{"compound": "Si", "space_group": "Fd-3m", "system": "recoiling Si atom, bonded to 4 Si, 144-atom cell at 0 K, kicked about 3° off [-2-1-1], 59° from pointing at a bonded neighbour, on a line that passes 0.8 Å from the Si atom 4.4 Å ahead", "method": "r²SCAN molecular dynamics", "greatest kinetic energy of any other atom (after a recoil of 6.91 eV) [eV]": 2.3, "greatest kinetic energy of any other atom (after a recoil of 8.29 eV) [eV]": 2.2, "greatest kinetic energy of any other atom (after a recoil of 9.95 eV) [eV]": 2.8, "greatest kinetic energy of any other atom (after a recoil of 10.9 eV) [eV]": 3.7, "greatest kinetic energy of any other atom (after a recoil of 11.9 eV) [eV]": 0.4}
{"compound": "Cl in place of one N atom in the top plane of the TiN(100) surface", "system": "optimized geometry has Cl off its nominal site", "method": "rev-vdW-DF2", "remark": "run without spin, though it may be magnetic", "height of Cl above the clean surface's top atoms [Å]": 1.46, "displacement of Cl from the lattice site [Å]": 1.46, "distance from Cl to the nearest Ti [Å]": 2.74, "distance from Cl to the nearest N [Å]": 3.31, "Bader charge of Cl [e]": -0.76, "largest displacement of a host atom [Å]": 0.13}
{"compound": "gaseous GaO(OH)", "system": "name: hydroxooxogallium", "method": "CCSD(T)//ωB97X-D3(BJ)", "remark": "not checked against measurements; spin-contaminated", "anion vertical detachment energy [eV]": 2.45}
{"compound": "amorphous InGaZnO4 (cooled at 270 K/ps)", "system": "In atom (bonded to 5 O at 2.07 to 2.20 Å), defect-free, quenched sample 6", "method": "HSE06 on r²SCAN geometries", "remark": "such values missed their lab check, which had only other elements; a learned potential made the glass", "quadrupole coupling C_Q of ¹¹⁵In [MHz]": 373}
{"compound": "SiO2(101) surface (α-cristobalite) bearing 4.9 OH/nm² as single silanols", "system": "reaction O-SiMe2(NMe2)* + H → O-SiMe(NMe2)(CH2)* + H2 (hydrogen abstraction by a radical; following O-H* + SiMe2(NMe2)2 → O-SiMe2(NMe2)* + HNMe2; the grafted Si is bonded to one O of the surface), 1.63 nm² slab cell", "method": "transition-state theory on r²SCAN+rVV10", "remark": "not checked against measurements", "log10 of the rate of crossing the barrier in s⁻¹ (from the gas at 1 Torr, per free site, 100 °C)": 3.7, "log10 of the rate of crossing the barrier in s⁻¹ (from the gas at 1 Torr, per free site, 200 °C)": 4.0, "log10 of the rate of crossing the barrier in s⁻¹ (from the gas at 1 Torr, per free site, 300 °C)": 4.3, "log10 of the rate of crossing the barrier in s⁻¹ (from the gas at 1 Torr, per free site, 400 °C)": 4.5}
{"compound": "TaSi2", "space_group": "P6222", "system": "interstitial Na", "method": "optB86b-vdW on r²SCAN geometries", "remark": "not checked against measurements; it pushes an atom of Si off its site", "solution energy (against bulk Na) [eV]": 6.51}
{"compound": "Rh grown pseudomorphically on Nb(110)", "method": "rev-vdW-DF2", "remark": "the same calculation in r2SCAN+rVV10 missed its lab check on wetting", "energy per atom to add monolayer 1 from the unstrained bulk metal (negative if it wets) [eV]": -0.51, "energy per atom to add monolayer 2 from the unstrained bulk metal [eV]": 0.67, "energy per atom to add monolayer 3 from the unstrained bulk metal [eV]": 0.23, "change in surface energy from the first monolayer, against the bulk metal [J/m²]": -1.07, "binding energy per atom of the first monolayer against free atoms (positive if bound) [eV]": 6.62, "energy per atom to bury the first monolayer under the substrate's top layer [eV]": 0.21}
{"compound": "OH adsorbed on Ir(111)", "method": "RPBE//rev-vdW-DF2", "remark": "the same calculation in rev-vdW-DF2 missed its lab check", "formation energy (against H2O(g) and H2(g)) [eV]": 0.67}
{"compound": "the aqueous cleavage of the Si-N bond of Si(OH)3-N(SiH3)2 (a cluster model of silicon nitride) by water (helped by H2PO4⁻)", "system": "3 further explicit waters, etchant at 1 mol/L, associative path", "method": "r²SCAN-D4/SMD//B3LYP-D4", "remark": "this method missed its lab check", "Gibbs energy of the reactant complex relative to the separated reactants (25 °C) [kJ/mol]": -2.8, "Gibbs energy of the first transition state relative to the separated reactants (Si-O forms, 25 °C) [kJ/mol]": 76.1, "Gibbs energy of the intermediate relative to the separated reactants (adduct, 25 °C) [kJ/mol]": 60.4, "Gibbs energy of the product complex relative to the separated reactants (25 °C) [kJ/mol]": -30.8}
{"compound": "alpha-Ge", "system": "Co_Ge center, overall spin moment 2 μB when the defect charge is -1, 3 μB when it is -2", "method": "DD-r²SCAN", "remark": "depends on the cell's size; this level is far from its measurements; such values missed their lab check", "relaxation energy (charge -1, from the geometry of charge -2) [eV]": 0.03, "Huang Rhys factor (charge -1, from the geometry of charge -2)": 2.0, "effective phonon energy (charge -1, along the -1/-2 configuration coordinate) [meV]": 13, "relaxation energy (charge -2, from the geometry of charge -1) [eV]": 0.03, "Huang Rhys factor (charge -2, from the geometry of charge -1)": 2.2, "effective phonon energy (charge -2, along the -1/-2 configuration coordinate) [meV]": 15}
{"compound": "cubic NiSi2", "space_group": "Fm-3m", "system": "V_Si center", "method": "PBEsol + defect scattering theory", "remark": "not checked against measurements; the real crystal may never be dilute in its defects", "residual resistivity in the dilute limit [μΩ cm per at.%]": 12.3}
{"compound": "1T-HfS2", "space_group": "P-3m1", "system": "interstitial Al", "method": "DD-RSH-CAM", "remark": "a further charge may be stable; a lower state may be missing; this method missed its lab check", "highest stable charge [e]": 3, "lowest stable charge [e]": 0.00}
{"compound": "reaction MoCp(CO)2(NO)* → MoCp(CO)2* + NO* on Mo(110) precovered with 4.6 H per nm²", "system": "simulation cell of 1.75 nm² in the surface plane", "method": "RPBE//rev-vdW-DF2", "remark": "only an estimate, as no saddle converged", "activation barrier from the adsorbed reactant [eV]": 0.68, "energy of the transition state relative to the gas-phase reactant [eV]": -2.74, "energy of the transition state less that on the clean surface, both relative to the gas [eV]": 0.21}
{"compound": "gas-phase dissociative ionization e⁻ + c-C4H8 → C4H7 (SMILES [CH]1CCC1) + H⁺ + 2 e⁻", "system": "parent molecule: cyclobutane", "method": "ωB97M-V//ωB97X-D3(BJ)", "thermochemical threshold energy at 0 K [eV]": 17.65}
{"compound": "the gas-phase reaction TaMeF4 → TaMeF3 + F", "method": "a collision-limit estimate on ωB97M(2)//PBE0-D3(BJ)", "remark": "not checked against measurements", "log10 of an upper bound on the high-pressure rate constant in s⁻¹ (200 °C)": -47.4, "log10 of an upper bound on the high-pressure rate constant in s⁻¹ (300 °C)": -36.0, "log10 of an upper bound on the high-pressure rate constant in s⁻¹ (400 °C)": -28.0}
{"compound": "CH2OH surface species on a NbSi2(10-12) slab with silicon termination", "method": "RPBE//rev-vdW-DF2", "remark": "the same calculation in rev-vdW-DF2 missed its lab check", "formation energy (against CH4(g), H2O(g) and H2(g)) [eV]": 1.45}